First-principles data

extra H atom at an interstitial site near the amorphous HfO2/amorphous In3GaZn2O8 interface, 6.2 Å from interface 2 in a-HfO2, bonded to 1 O for q = +1 and to 3 Hf for q = -1
functional: HSE06
remark: one site in one model; shallow levels aren't counted
equilibrium charge state over the entire bandgap of amorphous In3GaZn2O8: 1 e